We ran GAM on a Ga_Se⁰ center (site 5 of 8) in InGa3Al4Se8 (No. 156) (48-site supercell, all Δμ = 0 relative to the elemental phases) (remark: doubtful: it includes the strain energy of another functional's geometry) and found that its defect formation energy is 3.0 eV.

We ran vdW-DF3-opt1 on a N_C center in Ti2GaC MAX phase (site fraction 1/8) and found that its density of states within about 0.4 eV of the Fermi level is 0.380 states/eV per atom.

When YO (No. 166) is calculated with PBEsol, the volume is 18 Å³/atom.

We ran HSE06 on the (001) surface of HfVO4 (P21/c) (4.9 Å film) and found that its largest spin moment on one atom is 0.760 μB.

We ran SevenNet-0 (machine-learned potential) on an Au_Sn center in 4H-SnS2 (site fraction 1/18) (remark: doubtful: it includes the strain energy of another functional's geometry) and found that its substitution energy is 2.1 eV.

When Ir2Rh9Pt (No. 123) is calculated with r2SCAN, the lattice constant a is 3.815 Å and the lattice constant c is 11.47 Å.

We ran PET-OMat-S (machine-learned potential) on a V_Ti⁰ center in Ti3Te (No. 223) (32-atom supercell, Ti-rich conditions) and found that its defect formation energy is 0.9 eV.

When TaVCo10Cu4 (No. 65) is calculated with PET-OMat-S (machine-learned potential), the energy of formation is 0.0 eV/atom.